harmonic transition-state theory on RPBE//rev-vdW-DF2 gives the reaction HCO* → CH* + O* on Pt(111) a log10 of the forward rate coefficient in s⁻¹ at 200 °C of -12.9, a log10 of the forward rate coefficient in s⁻¹ at 300 °C of -8.6, a log10 of the forward rate coefficient in s⁻¹ at 400 °C of -5.7 and a log10 of the reverse reaction rate per site in s⁻¹ at unit coverages and 300 °C of -1.2.
harmonic transition-state theory on rev-vdW-DF2 gives the CH₃* → CH₂* + H* step on the Si-terminated PtSi(011) slab (axes b < a < c) (remark: this method missed its lab check on barriers) a log10 of the forward rate coefficient in s⁻¹ at 200 °C of -6.5, a log10 of the forward rate coefficient in s⁻¹ at 300 °C of -3.2, a log10 of the forward rate coefficient in s⁻¹ at 400 °C of -0.9 and a log10 of the reverse reaction rate per site in s⁻¹ at unit coverages and 300 °C of 4.3.
harmonic transition-state theory on rev-vdW-DF2 predicts that the carbon-depositing step CH₂C* → CH₂* + C* on the (211) face of iridium (remark: this method missed its lab check on barriers) has a log10 of the forward rate coefficient in s⁻¹ at 200 °C of -3.1, a log10 of the forward rate coefficient in s⁻¹ at 300 °C of -0.2, a log10 of the forward rate coefficient in s⁻¹ at 400 °C of 1.8 and a log10 of the reverse reaction rate per site in s⁻¹ at unit coverages and 300 °C of -1.0.
harmonic transition-state theory on RPBE//rev-vdW-DF2 predicts that the reaction CH2NH2* → CH2NH* + H* on Si-terminated hexagonal MoSi2(10-11) (remark: the surface itself rearranges) has a log10 of the forward rate coefficient in s⁻¹ at 200 °C of 4.6, a log10 of the forward rate coefficient in s⁻¹ at 300 °C of 6.1 and a log10 of the forward rate coefficient in s⁻¹ at 400 °C of 7.1.
harmonic transition-state theory on optB88-vdW//rev-vdW-DF2 predicts that the reaction PhEt* → cyclo[C(CHCH3)CHCHCHCHCH]* + H* on Ru(0001) (PhEt: ethylbenzene) (remark: the same calculation in rev-vdW-DF2 missed its lab check on barriers) has a log10 of the forward rate coefficient in s⁻¹ at 200 °C of 11.0, a log10 of the forward rate coefficient in s⁻¹ at 300 °C of 11.2, a log10 of the forward rate coefficient in s⁻¹ at 400 °C of 11.4, a log10 of the reverse reaction rate per site in s⁻¹ at unit coverages and 300 °C of 6.3 and a log₁₀ of the surface reaction probability per collision from the gas phase at 300 °C of 0.0.
harmonic transition-state theory on rev-vdW-DF2 gives the reaction Mo(CH₂CHCHCH₂)₂* + O* → Mo(CH₂CHCHCH₂)(CH₂CHCCH₂)* + OH* on the Mo(110) surface (remark: this method missed its lab check on barriers; the barrier may be far too high, as the path may not begin at the reactant's lowest pose) a log10 of the forward rate constant in s⁻¹ at 200 °C, per site at unit coverages of -4.4, a log10 of the forward rate constant in s⁻¹ at 300 °C, per site at unit coverages of -1.3, a log10 of the forward rate constant in s⁻¹ at 400 °C, per site at unit coverages of 0.9 and a log10 of the reverse reaction rate per site in s⁻¹ at unit coverages and 300 °C of 6.0.
harmonic transition-state theory on r²SCAN+rVV10//rev-vdW-DF2 gives *WOCl₄ → *WOCl₃ + *Cl on t-WSi₂(112) (tetragonal phase, Si-terminated) (remark: the same calculation in rev-vdW-DF2 missed its lab check on barriers; the barrier may be too low, as DFT didn't follow the whole path; the saddle is mainly another motion than the bond's breaking) a log10 of the forward rate coefficient in s⁻¹ at 200 °C of 9.7, a log10 of the forward rate coefficient in s⁻¹ at 300 °C of 10.2, a log10 of the forward rate coefficient in s⁻¹ at 400 °C of 10.5 and a log₁₀ of the surface reaction probability per collision from the gas phase at 300 °C of 0.0.
harmonic transition-state theory on rev-vdW-DF2 predicts that SiF₂I(ads) → SiF₂(ads) + I(ads) on Si-terminated C54-phase TiSi₂(111) (remark: this method missed its lab check on barriers) has a log10 of the forward rate coefficient in s⁻¹ at 200 °C of 11.4, a log10 of the forward rate coefficient in s⁻¹ at 300 °C of 11.5, a log10 of the forward rate coefficient in s⁻¹ at 400 °C of 11.7 and a log10 of the reverse reaction rate per site in s⁻¹ at unit coverages and 300 °C of 10.3.
harmonic transition-state theory on rev-vdW-DF2 predicts that the dissociation of adsorbed CH₃N into adsorbed CH₂N and H on the N/Ti-terminated TiN(100) surface (remark: this method missed its lab check on barriers) has a log10 of the forward rate coefficient in s⁻¹ at 200 °C of 3.1, a log10 of the forward rate coefficient in s⁻¹ at 300 °C of 4.7, a log10 of the forward rate coefficient in s⁻¹ at 400 °C of 5.8 and a log10 of the reverse reaction rate per site in s⁻¹ at unit coverages and 300 °C of 10.0.
harmonic transition-state theory on RPBE//rev-vdW-DF2 predicts that the dissociation step *SiI₃CH₃ → *CH₃ + *SiI₃ on the (111) facet of Cu (remark: the path may rise further; only an estimate, as no saddle converged; further bonds break past the saddle; the reactant is unbound in this method, so this means little) has a log10 of the forward rate coefficient in s⁻¹ at 200 °C of 11.7, a log10 of the forward rate coefficient in s⁻¹ at 300 °C of 12.1 and a log10 of the forward rate coefficient in s⁻¹ at 400 °C of 12.2.
harmonic transition-state theory on RPBE//rev-vdW-DF2 gives the surface reaction cyclo[C(CH₂CH₃)CH₂CH₂CH₂CH₂]* → cyclo[C(CH₂CH₃)CH₂CH₂CH₂CH]* + H* over the Si-terminated (111) plane of CoSi₂ a log10 of the forward rate coefficient in s⁻¹ at 200 °C of 4.0, a log10 of the forward rate coefficient in s⁻¹ at 300 °C of 5.7, a log10 of the forward rate coefficient in s⁻¹ at 400 °C of 6.9 and a log10 of the reverse reaction rate per site in s⁻¹ at unit coverages and 300 °C of 4.1.
harmonic transition-state theory on r²SCAN+rVV10//rev-vdW-DF2 predicts that the reaction PH2* → PH* + H* on Al-terminated θ-CuAl2(001) (remark: the same calculation in rev-vdW-DF2 missed its lab check on barriers) has a log10 of the forward rate coefficient in s⁻¹ at 200 °C of 9.0, a log10 of the forward rate coefficient in s⁻¹ at 300 °C of 9.7, a log10 of the forward rate coefficient in s⁻¹ at 400 °C of 10.2 and a log10 of the reverse reaction rate per site in s⁻¹ at unit coverages and 300 °C of 5.0.
harmonic transition-state theory on rev-vdW-DF2 gives the surface reaction OH(ads) → H(ads) + O(ads) on Al/Co-terminated CoAl(110) (remark: this method missed its lab check on barriers) a log10 of the forward rate coefficient in s⁻¹ at 200 °C of 6.0, a log10 of the forward rate coefficient in s⁻¹ at 300 °C of 7.3, a log10 of the forward rate coefficient in s⁻¹ at 400 °C of 8.2 and a log10 of the reverse reaction rate per site in s⁻¹ at unit coverages and 300 °C of 0.6.
harmonic transition-state theory on r²SCAN+rVV10//rev-vdW-DF2 predicts that the step in which adsorbed AlH(CH₃)₂ and adsorbed TaBr₅ react to give adsorbed AlH(CH₃)₂Br and adsorbed TaBr₄ on Al-terminated Al₃Ta(110) (remark: the same calculation in rev-vdW-DF2 missed its lab check on barriers; further bonds break past the saddle) has a log10 of the forward rate constant in s⁻¹ at 200 °C, per site at unit coverages of 9.3, a log10 of the forward rate constant in s⁻¹ at 300 °C, per site at unit coverages of 9.9, a log10 of the forward rate constant in s⁻¹ at 400 °C, per site at unit coverages of 10.2 and a log10 of the reverse reaction rate per site in s⁻¹ at unit coverages and 300 °C of 3.3.
harmonic transition-state theory on r²SCAN+rVV10//rev-vdW-DF2 gives SiHCl* → SiCl* + H* on Rh(211) (remark: the same calculation in rev-vdW-DF2 missed its lab check on barriers; the slab's lower magnetic state isn't used) a log10 of the forward rate coefficient in s⁻¹ at 200 °C of 12.0, a log10 of the forward rate coefficient in s⁻¹ at 300 °C of 12.1, a log10 of the forward rate coefficient in s⁻¹ at 400 °C of 12.3 and a log10 of the reverse reaction rate per site in s⁻¹ at unit coverages and 300 °C of 0.9.
harmonic transition-state theory on r²SCAN+rVV10//rev-vdW-DF2 gives the reaction Al(CH3)2(Cp)* → Al(CH3)(Cp)* + CH3* on Al-terminated RuAl(100) (remark: the same calculation in rev-vdW-DF2 missed its lab check on barriers) a log10 of the forward rate coefficient in s⁻¹ at 200 °C of 4.7, a log10 of the forward rate coefficient in s⁻¹ at 300 °C of 6.2, a log10 of the forward rate coefficient in s⁻¹ at 400 °C of 7.2, a log10 of the reverse reaction rate per site in s⁻¹ at unit coverages and 300 °C of 7.1 and a log₁₀ of the surface reaction probability per collision from the gas phase at 300 °C of -0.1.
harmonic transition-state theory on optB88-vdW//rev-vdW-DF2 predicts that CH₃NCH* dissociation into CH₃NC* + H* on ScSi(010) (Sc/Si termination, c < a < b setting) (remark: the same calculation in rev-vdW-DF2 missed its lab check on barriers) has a log10 of the forward rate coefficient in s⁻¹ at 200 °C of 6.0, a log10 of the forward rate coefficient in s⁻¹ at 300 °C of 7.2, a log10 of the forward rate coefficient in s⁻¹ at 400 °C of 8.1 and a log10 of the reverse reaction rate per site in s⁻¹ at unit coverages and 300 °C of 5.7.
harmonic transition-state theory on rev-vdW-DF2 gives H₂_ads + Cl_ads → HCl_ads + H_ads on silicon-terminated IrSi(011) (indexed with b < a < c) (remark: this method missed its lab check on barriers) a log10 of the forward rate constant in s⁻¹ at 200 °C, per site at unit coverages of 0.3, a log10 of the forward rate constant in s⁻¹ at 300 °C, per site at unit coverages of 1.9, a log10 of the forward rate constant in s⁻¹ at 400 °C, per site at unit coverages of 3.0 and a log10 of the reverse reaction rate per site in s⁻¹ at unit coverages and 300 °C of 10.1.
harmonic transition-state theory on optB88-vdW//rev-vdW-DF2 gives the reaction TiF2* + H* → TiF* + HF* on Al-terminated γ-TiAl(110) (remark: the same calculation in rev-vdW-DF2 missed its lab check on barriers; the saddle is only one stage's, and another may be higher; DFT didn't follow the whole path) a log10 of the forward rate constant in s⁻¹ at 200 °C, per site at unit coverages of -16.0, a log10 of the forward rate constant in s⁻¹ at 300 °C, per site at unit coverages of -10.5, a log10 of the forward rate constant in s⁻¹ at 400 °C, per site at unit coverages of -6.7 and a log10 of the reverse reaction rate per site in s⁻¹ at unit coverages and 300 °C of 10.7.
harmonic transition-state theory on RPBE//rev-vdW-DF2 predicts that the NiSi(010) surface step SiHF₂(ad) → SiF₂(ad) + H(ad) (Ni/Si-terminated, cell edges b < a < c) has a log10 of the forward rate coefficient in s⁻¹ at 200 °C of 10.6, a log10 of the forward rate coefficient in s⁻¹ at 300 °C of 11.1, a log10 of the forward rate coefficient in s⁻¹ at 400 °C of 11.4 and a log10 of the reverse reaction rate per site in s⁻¹ at unit coverages and 300 °C of 7.4.
harmonic transition-state theory on rev-vdW-DF2 predicts that the reaction Ni(CH2CHCH2)(Cp)* → Ni(CH2CHCH)(Cp)* + H* on Ni(111) (remark: this method missed its lab check on barriers; the barrier may be too low, as DFT didn't follow the whole path) has a log10 of the forward rate coefficient in s⁻¹ at 200 °C of 7.8, a log10 of the forward rate coefficient in s⁻¹ at 300 °C of 8.6, a log10 of the forward rate coefficient in s⁻¹ at 400 °C of 9.2, a log10 of the reverse reaction rate per site in s⁻¹ at unit coverages and 300 °C of -5.5 and a log₁₀ of the surface reaction probability per collision from the gas phase at 300 °C of 0.0.
harmonic transition-state theory on r²SCAN+rVV10//rev-vdW-DF2 gives the surface reaction TiF* + H* → Ti* + HF* on the Al-terminated Al₃Ti(110) surface (remark: the same calculation in rev-vdW-DF2 missed its lab check on barriers; a lower minimum lies just before the saddle) a log10 of the forward rate constant in s⁻¹ at 200 °C, per site at unit coverages of -13.6, a log10 of the forward rate constant in s⁻¹ at 300 °C, per site at unit coverages of -8.8 and a log10 of the forward rate constant in s⁻¹ at 400 °C, per site at unit coverages of -5.5.
harmonic transition-state theory on r²SCAN+rVV10//rev-vdW-DF2 gives the reaction SiOCH(CH2N(CH3)2)(CH3)* → dmap* + Si* on Si-terminated NiSi2(111) (dmap: 1-dimethylamino-2-propoxide) (remark: the same calculation in rev-vdW-DF2 missed its lab check on barriers; no saddle was found on the path) a log10 of the forward rate coefficient in s⁻¹ at 200 °C of 12.0, a log10 of the forward rate coefficient in s⁻¹ at 300 °C of 12.3, a log10 of the forward rate coefficient in s⁻¹ at 400 °C of 12.6 and a log10 of the reverse reaction rate per site in s⁻¹ at unit coverages and 300 °C of 6.9.
harmonic transition-state theory on RPBE//rev-vdW-DF2 predicts that the fragmentation of surface-bound PO into adsorbed O and P atoms on the Ni-terminated (100) facet of δ-Ni₂Si (Miller indices for b < a < c) has a log10 of the forward rate coefficient in s⁻¹ at 200 °C of 11.7, a log10 of the forward rate coefficient in s⁻¹ at 300 °C of 11.9 and a log10 of the forward rate coefficient in s⁻¹ at 400 °C of 12.0.
harmonic transition-state theory on RPBE//rev-vdW-DF2 gives the reaction Ru(Me-amd)2(CO)2* → Ru(CH3NC(CH3)NCH2)(Me-amd)(CO)2* + H* on Ru/Si-terminated CsCl-type RuSi(110) (Me-amd: N,N'-dimethylacetamidinate) (remark: no saddle, and the path may rise further; the reactant is unbound in this method, so this means little) a log10 of the forward rate coefficient in s⁻¹ at 200 °C of 5.7, a log10 of the forward rate coefficient in s⁻¹ at 300 °C of 6.2 and a log10 of the forward rate coefficient in s⁻¹ at 400 °C of 6.6.
harmonic transition-state theory on rev-vdW-DF2 gives the surface step AlH₃Cl* + Rh(CO)₂* → RhH(CO)₂* + AlH₂Cl* on the Al/Rh-terminated (110) face of RhAl (remark: this method missed its lab check on barriers; the saddle has no imaginary mode on a rigid slab) a log10 of the forward rate constant in s⁻¹ at 200 °C, per site at unit coverages of 1.6, a log10 of the forward rate constant in s⁻¹ at 300 °C, per site at unit coverages of 3.6, a log10 of the forward rate constant in s⁻¹ at 400 °C, per site at unit coverages of 5.0 and a log10 of the reverse reaction rate per site in s⁻¹ at unit coverages and 300 °C of 2.1.
harmonic transition-state theory on optB88-vdW//rev-vdW-DF2 predicts that cleavage of fluorine from surface-bound TaF₄, with TaF₃ and F both staying adsorbed, on TaSi₂(10-12) terminated by silicon (remark: the same calculation in rev-vdW-DF2 missed its lab check on barriers; the barrier may be far too high, as the path may not begin at the reactant's lowest pose) has a log10 of the forward rate coefficient in s⁻¹ at 200 °C of 4.7, a log10 of the forward rate coefficient in s⁻¹ at 300 °C of 6.1, a log10 of the forward rate coefficient in s⁻¹ at 400 °C of 7.0 and a log10 of the reverse reaction rate per site in s⁻¹ at unit coverages and 300 °C of 9.1.
harmonic transition-state theory on RPBE//rev-vdW-DF2 gives CHCHCCHCHC* → CCHCHCCHC* + H* on Co(0001) a log10 of the forward rate coefficient in s⁻¹ at 200 °C of 7.8, a log10 of the forward rate coefficient in s⁻¹ at 300 °C of 8.8, a log10 of the forward rate coefficient in s⁻¹ at 400 °C of 9.5 and a log10 of the reverse reaction rate per site in s⁻¹ at unit coverages and 300 °C of 8.8.
harmonic transition-state theory on rev-vdW-DF2 predicts that cleavage of chlorine from surface-bound MoO₂Cl₂, with MoO₂Cl and Cl both staying adsorbed, on Mo₃Si(110) terminated by silicon (remark: this method missed its lab check on barriers; it probably has a faster way to split) has a log10 of the forward rate coefficient in s⁻¹ at 200 °C of 9.6, a log10 of the forward rate coefficient in s⁻¹ at 300 °C of 10.2, a log10 of the forward rate coefficient in s⁻¹ at 400 °C of 10.6, a log10 of the reverse reaction rate per site in s⁻¹ at unit coverages and 300 °C of 8.3 and a log₁₀ of the surface reaction probability per collision from the gas phase at 300 °C of 0.0.
harmonic transition-state theory on r²SCAN+rVV10//rev-vdW-DF2 predicts that the reaction Hf(NH2)Br* → Hf(NH)Br* + H* on Hf/N-terminated HfN(100) (remark: the same calculation in rev-vdW-DF2 missed its lab check on barriers; the program warned about an electronic state; the barrier may be too low, as DFT didn't follow the whole path) has a log10 of the forward rate coefficient in s⁻¹ at 200 °C of 5.7, a log10 of the forward rate coefficient in s⁻¹ at 300 °C of 7.0, a log10 of the forward rate coefficient in s⁻¹ at 400 °C of 7.9 and a log10 of the reverse reaction rate per site in s⁻¹ at unit coverages and 300 °C of 0.7.